{"formula": "Mg2SnSiP4", "sg": "I-4", "case": "(100) surface, 14.5 Å film", "xc": "r2SCAN+rVV10", "E_vac − E_VBM [eV]": 5.13}
{"formula": "UGa3", "sg": "Pm-3m", "case": "neutral B_i, 32-atom simulation cell", "xc": "DFT-PBEsol", "greatest distance moved by any host atom [angstrom]": 0.206}
{"formula": "AgInSe2", "sg": "P3m1", "case": "(11-20) surface, 6.4 Å film", "xc": "DFT (LDA)", "electron affinity (EA) [eV]": 4.83}
{"formula": "Lu2ZrO5(110) slab", "sg": "Cmcm", "case": "thickness t = 7.6 Å", "xc": "DFT (r2SCAN)", "E_surf [J/m²]": 0.94}
{"formula": "ZnGeN2", "sg": "R3m", "case": "neutral N vacancy (next to 3 Ge and 1 Zn), 28-atom cell, from the pure elements", "xc": "PET-OMat-S (machine-learned potential)", "E_form [eV]": 2.18}
{"formula": "Ge3S2I2", "sg": "C2/m", "case": "2D form, 1L", "xc": "r2SCAN+rVV10", "CBM effective mass [m0]": 0.16}
{"formula": "Ta4NbC4", "sg": "I4/m", "case": "(001) surface, 8.9 Å film", "xc": "rMS-RPBEl", "remark": "doubtful: it includes the strain energy of another functional's geometry", "E_surf [J/m²]": 1.80}
{"formula": "Ta4Pt4Si3Ge", "sg": "Cm", "xc": "MACE-MPA-0 (machine-learned potential)", "polycrystalline shear wave velocity [km/s]": 1.842, "Debye temperature from elastic wave velocities [K]": 245.3}
{"formula": "SrY4In5(101) slab", "sg": "P4/mmm", "case": "thickness t = 11.1 Å", "xc": "DFT (r2SCAN)", "E_surf [J/m²]": 1.08}
{"formula": "stannite-type Cu2HgGeTe4(100) slab", "case": "thickness t = 9.2 Å", "xc": "DFT (r2SCAN)", "E_vac − E_VBM [eV]": 4.94}
{"formula": "RhAsTe(001) slab", "sg": "P213", "case": "thickness t = 15.4 Å", "xc": "DFT-PBEsol", "average nearest-neighbour interatomic distance [angstrom]": 2.488, "slab thickness d between the centres of the outermost atoms [angstrom]": 13.87, "minimum interatomic distance [angstrom]": 2.379}
{"formula": "Co2PtNi2", "case": "(110) surface slab, ~7 Å thick, indexed on the ordered crystal's axes, outermost Pt replaced by Mn", "xc": "DFT-PBEsol", "mean density of states in a window of roughly ±0.2 eV centred on EF [states/eV per atom]": 1.031, "near-EF spin polarization [%]": -58.68, "largest local magnetic moment (spin contribution) [μ_B]": 3.902}
{"formula": "Au5Ag4Zn4", "sg": "I4/m", "xc": "hybrid DFT (HSE06)", "remark": "doubtful: it includes the strain energy of another functional's geometry", "enthalpy of formation [eV atom⁻¹]": -0.15}
{"formula": "Ga8PAs4Sb3", "sg": "Cm", "case": "neutral v_As (site 4 of 4), 32-atom host supercell, chemical potentials taken from the elemental phases", "xc": "hybrid DFT (HSE06)", "remark": "doubtful: it includes the strain energy of another functional's geometry", "E_form [eV]": 3.28}
{"formula": "CoNi3Cu10", "sg": "C2", "xc": "DFT-PBEsol", "atomic volume [A^3/atom]": 11.0}
{"formula": "SrCa2Ir", "sg": "Cmcm", "case": "neutral Sr_Ca, 24-atom host supercell, chemical potentials taken from the elemental phases", "xc": "SOGGA11", "remark": "doubtful: it includes the strain energy of another functional's geometry", "E_form [eV]": 0.51}
{"formula": "TaNi2Te3", "sg": "P21/m", "xc": "r2SCAN+D3(BJ)", "mean density of states in a window of roughly ±0.4 eV centred on EF [states/eV per atom]": 0.520}
{"formula": "Mn5Ga6(001) slab", "sg": "Immm", "case": "thickness t = 17.7 Å", "xc": "EV93", "computed bandgap energy [eV]": 0.00}
{"formula": "Ag2MnCr2S6", "sg": "C2/m", "case": "(110) surface, 10.1 Å film", "xc": "DFT (r2SCAN)", "electron affinity (EA) [eV]": 4.86}
{"formula": "A15 Nb3Bi", "case": "Pb_Bi, 1 of 8 replaced", "xc": "DFT-PBEsol", "mean density of states in a window of roughly ±0.4 eV centred on EF [states/eV per atom]": 0.792}
{"formula": "BaPdAg", "sg": "P-6m2", "case": "Pt substituting for Ag, 1 in 12", "xc": "r2SCAN+D3(BJ)", "mean density of states in a window of roughly ±0.4 eV centred on EF [states/eV per atom]": 0.339}
{"formula": "InGa2Al5P8", "sg": "Pm", "case": "neutral Al_Ga (site 1 of 2), 32-atom simulation cell", "xc": "DFT (r2SCAN)", "average outward displacement of the defect's nearest neighbors [angstrom]": 0.001, "greatest distance moved by any host atom [angstrom]": 0.007}
{"formula": "Ta3Nb3Pt2", "sg": "R32", "xc": "vdW-DF3-opt2", "remark": "doubtful: it includes the strain energy of another functional's geometry", "enthalpy of formation [eV atom⁻¹]": -0.41}
{"formula": "AuCoS2", "sg": "R-3m", "case": "(10-10) surface, 3.8 Å film", "xc": "DFT-PBEsol", "largest local magnetic moment (spin contribution) [μ_B]": 0.462}
{"formula": "La4YLuO9", "sg": "Cm", "case": "neutral v_O (next to 2 La and 2 Lu), 30-atom host supercell, chemical potentials taken from the elemental phases", "xc": "hybrid DFT (HSE06)", "E_form [eV]": 6.56}
{"formula": "HfCu2In", "case": "(110) surface slab, ~9 Å thick, outermost Cu replaced by Ni", "xc": "hybrid DFT (HSE06)", "electron work function [eV]": 4.10}
{"formula": "RbK2PtO4", "sg": "I-4m2", "xc": "BEEF-vdW", "mean density of states in a window of roughly ±0.2 eV centred on EF [states/eV per atom]": 1.543}
{"formula": "Ag2GeS3(010) slab", "sg": "P21/c", "case": "thickness t = 9.7 Å", "xc": "DFT (LDA)", "remark": "doubtful: it includes the strain energy of another functional's geometry", "E_surf [J/m²]": 0.34}
{"formula": "Ti4NiGaN2", "sg": "P-6m2", "case": "Cd_Ga, 1 of 4 replaced", "xc": "DFT-PBEsol", "ΔE_sub [eV]": 1.30}
{"formula": "Li2TiN2", "sg": "P-3m1", "case": "neutral H interstitial, 45-atom cell", "xc": "DFT-PBEsol", "total spin magnetic moment of the cell [μ_B]": 0.926, "largest local magnetic moment (spin contribution) [μ_B]": 0.312}
{"formula": "Ag8Sn", "sg": "I4/mmm", "xc": "r2SCAN+SOC", "mean density of states in a window of roughly ±0.4 eV centred on EF [states/eV per atom]": 0.262}
{"formula": "Rb2NbO3F(100) slab", "sg": "I4mm", "case": "thickness t = 8.0 Å", "xc": "r2SCAN+D3(BJ)", "computed bandgap energy [eV]": 3.86}